Computed values

With PBE, we obtain for L12 NbZn3(111) (space group #221) (9.1 Å thick film) a ⟨d_NN⟩ of 2.624 angstrom, a distance between the top and bottom atomic planes of the slab of 7.202 angstrom and a shortest interatomic distance of 2.607 angstrom. With PBEsol, we obtain for Si3CGe2(11-20) (space group #156) (7.3 Å thick film) a ⟨d_NN⟩ of 2.143 angstrom, a distance between the top and bottom atomic planes of the slab of 6.844 angstrom and a shortest interatomic distance of 1.823 angstrom.